Task: estimate the HSE06 result for LiHC2O2 (P-1).
Answer: theoretical E$_g$^dir 4.69 eV and theoretical band-gap energy (incl. SOC) 4.60 eV

Q: What does r2SCAN give for Zr$_2$SnC MAX phase (P6$_3$/mmc)?
A: The bulk elastic modulus is 137 GPa.

Task: estimate the HSE06 result for As1 Ca1 O6 V1 (P$\bar{3}$1c).
Answer: theoretical band gap E$_g$ 3.11 eV

Q: What does r2SCAN give for Ca2 O6 Pd1 Ru1 (C2/m)?
A: The closest Ru–O contact distance is 1.95 Å, the closest Pd–O contact distance is 2.06 Å and the closest Ca–O contact distance is 2.27 Å.